Calculations on the reaction Mo(CH2CHCH2)Cp(CO)2(g) + 18 N2O(g) → Mo(s) + 10 CO2(g) + 5 H2(g) + 18 N2(g) with ωB97M(2) with measured sublimation enthalpies (remark: the same calculation in ωB97M-V missed its lab check) yield a ΔH_298K for the reaction of -54.30 eV.